Simulation summary

When Pt₂RhSn (P4/mmm, No. 123) is calculated with r2SCAN, the spectral reflectance R(λ) at 450 nm is 59 %, the spectral reflectance R(λ) at 550 nm is 62 %, the spectral reflectance R(λ) at 633 nm is 64 % and the spectral reflectance R(λ) at 650 nm is 65 %.

When CaNi2As2 (I4/mmm) is calculated with r2SCAN, the 400–700 nm absorption cross section per volume of a sphere in water in the small-particle limit is 24 μm²/μm³ and the 700–1350 nm absorption cross section per volume of a sphere in water in the small-particle limit is 8.2 μm²/μm³.

When CaNi₂RhGa₄ (R-3m, No. 166) is calculated with r2SCAN, the CIELAB lightness L* is 77, the a* value is 1, the CIE 1976 b* coordinate is 8 and the C* is 8.

When Cs₂Li₃GaS₄ (Ibam, No. 72) is calculated with r²SCAN + spin-orbit coupling, the r²SCAN energy gap with spin-orbit interaction is 3.77 eV.

We ran r²SCAN+rVV10 on AuIn5Te8 (P-42m) and found that its Pugh ratio (K/G) is 2.02, its longitudinal sound velocity is 2.87 km/s, its transverse acoustic velocity is 1.57 km/s, its mean acoustic wave velocity is 1.75 km/s, its characteristic Debye temperature Θ is 160 K and its minimum lattice thermal conductivity is 0.31 W/mK.

When RbAgAu₂S₂ (C2/m, No. 12) is calculated with r2SCAN, the r2SCAN band gap without spin-orbit coupling is 1.71 eV.

When Ca₂InRuO₆ (P2₁/c, No. 14) is calculated with r2SCAN, the E_f is -2.23 eV/atom.

When Ca4PuH10 (R-3m) is calculated with r2SCAN, the CIELAB lightness L* is 39, the a* value is 0.00, the CIE 1976 b* coordinate is -1 and the C* is 1.

We ran r²SCAN+rVV10 on CaGa₄Se₇ (Pmn2₁, No. 31) and found that its mh* (∥ c) is 0.83 mₑ, its b-axis hole effective mass is 1.6 mₑ and its m*h,a is 5.3 mₑ.

When Ta₃Al₅ (Cmmm, No. 65) is calculated with r2SCAN, the CIELAB lightness L* is 78, the a* value is 1, the CIE 1976 b* coordinate is 5 and the C* is 5.

We ran HSE06 on C10H20CdN10O10 (P-1) and found that its calculated band gap is 4.42 eV.

We ran r²SCAN+rVV10 shifted to the HSE06 gap on ScIrCl₆ (C2, No. 5) and found that its direct absorption onset at α = 1 μm⁻¹ is 3.75 eV, its calculated absorption edge offset above Eg is 0.14 eV, its direct absorption onset at α = 10 μm⁻¹ is 3.88 eV, its optical absorption coefficient for vertical transitions at a wavelength of 589 nm is 0.00 per μm and its ideal solar cell efficiency for a 0.5 μm thick absorber with direct absorption only is 0.4 %.

We ran r2SCAN on CaNiAl₃ (Pnma, No. 62) and found that its E_f is -0.48 eV/atom.

We ran r²SCAN+rVV10 on Tl3Ac2PuS6 (C2/m) and found that its average net Bader charge per Tl atom is 0.59 e, its average net Bader charge per Ac atom is 2.05 e, its average net Bader charge per Pu atom is 1.82 e and its average net Bader charge per S atom is -1.28 e.

We ran r2SCAN on Sc₄Ta₂Al₃C₃ (C2/c, No. 15) and found that its C 2p PDOS per atom integrated over occupied states is 3.4 and its DOS-weighted average of E − EF over occupied C 2p states is -3.19 eV.

When Ba₂BiBr (R-3m, No. 166) is calculated with r²SCAN+rVV10, the average Bader volume of Ba is 31.7 Å3, the average Bader volume of Bi is 61.2 Å3 and the average Bader volume of Br is 44.7 Å3.